Within DFT-r2SCAN, a Zn atom (bonded to 4 O; 3.79 Å from the defect) at an O vacancy holding one H (charge -1; as H on metal; the missing O was bonded to 1 In, 1 Ga and 2 Zn; nearest metals Zn at 1.9 Å, Ga at 1.9 Å, In at 2.3 Å, Zn at 2.4 Å and Ga at 3.5 Å) in underdense amorphous InGaZnO4 of density 5.53 g/cm³ (remark: such values missed their lab check; a learned potential made the glass; it may ionize in a larger cell; metals trap two of the electrons, and in HSE06 such forms are almost never as stable as charge +1) is found to have a ⁶⁷Zn quadrupolar coupling constant C_Q of 35.5 MHz and an asymmetry η_Q of the quadrupole coupling tensor of 0.55.